Calculated properties

formula & symmetry & system & functional & remark & result \\
\hline
amorphous indium-zinc oxide (1:2 In:Zn) & - & O atom (bonded to 4 Zn; 3.92 Å from the defect) at an O vacancy (charge +2; the missing O was bonded to 1 In and 3 Zn; nearest metals Zn at 1.9 Å, Zn at 2.3 Å, In at 2.3 Å, Zn at 2.6 Å and Zn at 2.9 Å) & LAK on r2SCAN geometries & such values missed their lab check; a learned potential made the glass & C_Q(¹⁷O) 1.17 MHz \\
Σ9 (221)[1$\bar{1}$0] symmetric tilt GB in fcc Ag with substitutional Ga & - & Ga boundary coverage Γ = 1/(0.51 nm²), extension normal to the boundary at 0 K with the in-plane lattice clamped, bicrystal with 80 sites, least width 5.8 Å and 14 Å between adjacent boundaries & r2SCAN meta-GGA & not checked against measurements & last normal stress before it first gives way 7.4 GPa \\
ordered Hf$_{0.5}$Zr$_{0.5}$O$_{2}$ & Pc, no. 7 & N$_{\mathrm{O}}$–Sc$_{\mathrm{Hf}}$, polar orthorhombic phase, Hf and Zr in alternate (001) planes, charge +3, spin 1/2, on the O site with 2 Hf and 1 Zr at a mean 2.11 Å, about C1 symmetry, nucleus: Sc with 6 O at 1.96 to 2.25 Å and 1 N at 2.29 Å, part of the defect, 2.29 Å from the atom with the most spin & r2SCAN on HSE06 geometries & - & net spin within the atom's Voronoi cell 0.014 electrons \\
hafnon (HfSiO$_{4}$) & - & Ti$_{\mathrm{Hf}}$–H$_{\mathrm{i}}$, q = 0, point group C1 & HSE06 at r2SCAN's lattice & - & d(H–O) at the defect 0.981 Å; d(H···O) from the defect H to the closest acceptor it faces 2.055 Å \\
gaseous InC6H13O3, the monomer of In2(C4H7O3)2(Me)4 (C4H7O3 has SMILES COC(=O)C(C)[O-]) & - & from the crystal with space group P21 & rev-vdW-DF2 & - & molecular dipole moment 3.48 D; harmonic wavenumber of the lowest-frequency vibrational mode 22 cm⁻¹ \\
Si(100)-(2×1), with one H on each dimer atom & - & band of the rock of CH3 bonded to C (mixed with the symmetric Mo-N stretch of N bonded to C and Mo; the highest in wavenumber of 5 such; one mode per cell) at the reacting site after the step Si-H* + Mo(NtBu)2(NMe2)2 → Si-Mo(NtBu)2(NMe2)* + HNMe2, 1.2 nm² cell & rev-vdW-DF2 & the product may have lower forms & harm. freq. 1128 cm⁻¹ \\
the reaction NH3* → NH2* + H* on Al/Co-terminated CoAl(110) precovered with 3.3 I per nm² & - & 0.91 nm² cell & harmonic transition-state theory on RPBE//rev-vdW-DF2 & - & log10(k$_{f}$/s⁻¹) at 200 °C 3.1; log10(k$_{f}$/s⁻¹) at 300 °C 4.8; log10(k$_{f}$/s⁻¹) at 400 °C 5.9; log10 of the backward rate constant in site⁻¹ s⁻¹ at 300 °C and unit coverages 0.9 \\
Ta$_{2}$C & P$\bar{3}$m1, no. 164 & Ca diffusion by exchange with a vacancy, substitutional on the Ta site, paired with a Ta vacancy, chemical potentials limited by the elemental phases or spontaneous vacancy formation, competing compounds neglected & optB86b-vdW on r2SCAN geometries & the same calculation in r2SCAN missed its lab check; diffusion in real samples may be far faster & E$_{a}$ for diffusion, equilibrium c$_{v}$, Ta-rich 8.18 eV; E$_{a}$ for diffusion, equilibrium c$_{v}$, C-rich 7.19 eV \\
W(100) with one W atom 1.5 Å below the surface replaced by Sc & - & - & rev-vdW-DF2 & - & Δz of Sc from the topmost clean-surface atoms (positive outward) -1.30 Å; off-centre displacement of the scandium atom 0.18 Å; shortest Sc–W distance 2.77 Å; Bader charge on Sc 1.24 e; maximal displacement magnitude among host atoms 0.52 Å \\
the gas-phase ion-pair formation e⁻ + LaCl3(SMe2) → LaCl3⁻ + Me2S⁺ + e⁻ & - & - & CCSD(T)//ωB97X-D3(BJ) & not checked against measurements & thermochemical reaction threshold ΔE(0 K) 8.23 eV \\
the transition state in the aqueous oxidation of the Ge-H bond of GeH(SiH3)2-H (a cluster model of SiGe) by ClO⁻ & - & 3 further explicit waters, etchant at 1 mol/L, one-step oxidation; at this point: Ge-O forms, H-O forms, Ge-H breaks and O-Cl breaks & B3LYP-D4/C-PCM & - & Ge–H distance to the leaving group 1.658 Å; magnitude of the imaginary frequency ν‡ 635 cm⁻¹; Ge···O distance for the bond being formed 2.928 Å; angle θ between the incipient bond and the bond to the leaving group (LG) 7 deg \\
(101) face of α-cristobalite (SiO$_{2}$) bearing 4.9 single silanols (≡Si–OH) per square nanometre & - & reaction Zr-O-H* + SiH3(NiPr2) → Zr-O-SiH3* + HNiPr2 (next cycle's ligand exchange; following O-H* + ZrCl4 → O-ZrCl3* + HCl and then O-ZrCl3* + H2O → O-ZrCl2(OH)* + HCl and then O-ZrCl2(OH)* + H2O → O-ZrCl(OH)2* + HCl and then O-ZrCl(OH)2* + H2O → O-Zr(OH)3* + HCl; the grafted Zr is bonded to one O and one OH of the surface), cell area 1.63 nm² & rev-vdW-DF2//r2SCAN+rVV10 & r2SCAN+rVV10 missed its lab check on barriers; a higher saddle may lie on the way & activation barrier from an intermediate 0.37 eV; energy of the transition state with respect to the infinitely separated reactants -0.82 eV \\